transition-state theory on r²SCAN+rVV10 run on a single Co adatom on one layer of pseudomorphic W on Ru(0001) (remark: not checked against measurements; functionals disagree on its spin; the added element's arrangement is assumed) finished: k_hop per path along the easiest direction (T = 25 °C) = 3.4e+10 s⁻¹, k_hop per path along the easiest direction (T = 100 °C) = 8.1e+10 s⁻¹
transition-state theory on r²SCAN+rVV10 run on isolated Ir adatom on Cu(100) under 1.5% biaxial compressive strain (remark: not checked against measurements) finished: k_hop per path along the easiest direction (T = 25 °C) = 2.6e-06 s⁻¹, k_hop per path along the easiest direction (T = 100 °C) = 0.011 s⁻¹, k_hop per path along the easiest direction (T = 250 °C) = 150 s⁻¹, k_hop per path along the easiest direction (T = 400 °C) = 30000 s⁻¹
transition-state theory on rev-vdW-DF2 run on a single Mo adatom on bare TiN(111), ending in Ti (remark: the same calculation in r2SCAN+rVV10 missed its lab check on barriers; the search for paths was incomplete; a saddle lies slightly off the traced path; the program warned about an electronic state) finished: k_hop per path along the easiest direction (T = 25 °C) = 7.9e+08 s⁻¹, k_hop per path along the easiest direction (T = 100 °C) = 4e+09 s⁻¹, k_hop per path along the easiest direction (T = 250 °C) = 2.5e+10 s⁻¹, k_hop per path along the easiest direction (T = 400 °C) = 7.1e+10 s⁻¹
transition-state theory on RPBE with r²SCAN+rVV10's prefactor run on one W adatom on W(110) with substitutional Ge at x = 0.25 in the first atomic layer (remark: not checked against measurements; the added element's arrangement is assumed) finished: k_hop per path along the easiest direction (T = 25 °C) = 4.6e-05 s⁻¹, k_hop per path along the easiest direction (T = 100 °C) = 0.10 s⁻¹, k_hop per path along the easiest direction (T = 250 °C) = 690 s⁻¹, k_hop per path along the easiest direction (T = 400 °C) = 92000 s⁻¹
transition-state theory on r²SCAN+rVV10 run on a single Ir adatom on Mo(110) under 3% of biaxial compression (remark: not checked against measurements) finished: k_hop per path along the easiest direction (T = 25 °C) = 0.010 s⁻¹, k_hop per path along the easiest direction (T = 100 °C) = 7.2 s⁻¹, k_hop per path along the easiest direction (T = 250 °C) = 13000 s⁻¹, k_hop per path along the easiest direction (T = 400 °C) = 790000 s⁻¹
transition-state theory on PBEsol with r²SCAN+rVV10's prefactor run on single Ru adatom on Ta(110) with 0.25 ML Cu substituted into the top layer (remark: not checked against measurements; the added element's arrangement is assumed) finished: k_hop per path along the easiest direction (T = 25 °C) = 2e-06 s⁻¹, k_hop per path along the easiest direction (T = 100 °C) = 0.0092 s⁻¹, k_hop per path along the easiest direction (T = 250 °C) = 140 s⁻¹, k_hop per path along the easiest direction (T = 400 °C) = 28000 s⁻¹
transition-state theory on RPBE run on one Co adatom on Co(0001) with substitutional Ge at x = 0.25 in the first atomic layer (remark: not checked against measurements; the added element's arrangement is assumed) finished: k_hop per path along the easiest direction (T = 25 °C) = 450000 s⁻¹, k_hop per path along the easiest direction (T = 100 °C) = 1e+07 s⁻¹, k_hop per path along the easiest direction (T = 250 °C) = 3.4e+08 s⁻¹, k_hop per path along the easiest direction (T = 400 °C) = 2.4e+09 s⁻¹
transition-state theory on r²SCAN+rVV10 run on lone molybdenum adatom on a pseudomorphic Ru monolayer film on Ir(111) (remark: not checked against measurements; the program warned about an electronic state; the added element's arrangement is assumed) finished: k_hop per path along the easiest direction (T = 25 °C) = 330 s⁻¹, k_hop per path along the easiest direction (T = 100 °C) = 32000 s⁻¹, k_hop per path along the easiest direction (T = 250 °C) = 6.1e+06 s⁻¹, k_hop per path along the easiest direction (T = 400 °C) = 1.1e+08 s⁻¹
transition-state theory on HSE06//r²SCAN+rVV10 run on adsorbed Ru monomer on fully F-capped Si(111) (one F per topmost Si) (remark: the same calculation in r2SCAN+rVV10 missed its lab check on barriers; it lies within the top layers, so is no ordinary adatom; may depend on the cell and k-mesh; assumes that the spin changes freely along the path; an idealized termination; the prefactor is assumed, and may be tenfold off) finished: k_hop per path along the easiest direction (T = 25 °C) = 4e-12 s⁻¹, k_hop per path along the easiest direction (T = 100 °C) = 3.7e-07 s⁻¹, k_hop per path along the easiest direction (T = 250 °C) = 0.18 s⁻¹, k_hop per path along the easiest direction (T = 400 °C) = 270 s⁻¹
transition-state theory on PBEsol with r²SCAN+rVV10's prefactor run on a single Au adatom on bare GaN(10-10) (remark: the same calculation in r2SCAN+rVV10 missed its lab check on barriers) finished: k_hop per path along the easiest direction (T = 25 °C) = 110000 s⁻¹, k_hop per path along the easiest direction (T = 100 °C) = 3.9e+06 s⁻¹, k_hop per path along the easiest direction (T = 250 °C) = 2.2e+08 s⁻¹, k_hop per path along the easiest direction (T = 400 °C) = 2.1e+09 s⁻¹
transition-state theory on rev-vdW-DF2 with r²SCAN+rVV10's prefactor run on a single Ir adatom on bare α-Al2O3(0001) (remark: the same calculation in r2SCAN+rVV10 missed its lab check on barriers; assumes that the spin changes freely along the path) finished: k_hop per path along the easiest direction (T = 25 °C) = 130 s⁻¹, k_hop per path along the easiest direction (T = 100 °C) = 17000 s⁻¹, k_hop per path along the easiest direction (T = 250 °C) = 4.6e+06 s⁻¹, k_hop per path along the easiest direction (T = 400 °C) = 1e+08 s⁻¹
transition-state theory on r²SCAN+rVV10 run on single Al atom adsorbed on Al(110) (remark: this method missed its lab check on barriers) finished: k_hop per path along the easiest direction (T = 25 °C) = 190 s⁻¹, k_hop per path along the easiest direction (T = 100 °C) = 23000 s⁻¹, k_hop per path along the easiest direction (T = 250 °C) = 5.5e+06 s⁻¹, k_hop per path along the easiest direction (T = 400 °C) = 1.1e+08 s⁻¹
transition-state theory on RPBE with rev-vdW-DF2's prefactor run on Cr/θ-TaN(0001) (single adatom, clean Ta-terminated surface) (remark: the same calculation in r2SCAN+rVV10 missed its lab check on barriers; only a scale, as the barrier is under 3 kT) finished: k_hop per path along the easiest direction (T = 250 °C) = 2.1e+11 s⁻¹, k_hop per path along the easiest direction (T = 400 °C) = 3.5e+11 s⁻¹
transition-state theory on RPBE with PBEsol's prefactor run on single Rh adatom on Rh(111) under 1.5% biaxial tensile strain (remark: not checked against measurements; functionals disagree on its spin) finished: k_hop per path along the easiest direction (T = 25 °C) = 5.5e+09 s⁻¹, k_hop per path along the easiest direction (T = 100 °C) = 1.9e+10 s⁻¹, k_hop per path along the easiest direction (T = 250 °C) = 7.9e+10 s⁻¹
transition-state theory on r²SCAN+rVV10 run on isolated Ru adatom on single-layer WS2 (remark: this method missed its lab check on barriers) finished: k_hop per path along the easiest direction (T = 25 °C) = 0.00054 s⁻¹, k_hop per path along the easiest direction (T = 100 °C) = 1.2 s⁻¹, k_hop per path along the easiest direction (T = 250 °C) = 7700 s⁻¹, k_hop per path along the easiest direction (T = 400 °C) = 1e+06 s⁻¹
transition-state theory on r²SCAN+rVV10 run on Ru/Zn(0001) (single adatom) (remark: this method missed its lab check on barriers; the adatom is partly embedded, or the surface buckles under it; the prefactor is assumed, and may be tenfold off) finished: k_hop per path along the easiest direction (T = 25 °C) = 23 s⁻¹, k_hop per path along the easiest direction (T = 100 °C) = 5800 s⁻¹, k_hop per path along the easiest direction (T = 250 °C) = 3.4e+06 s⁻¹, k_hop per path along the easiest direction (T = 400 °C) = 1.2e+08 s⁻¹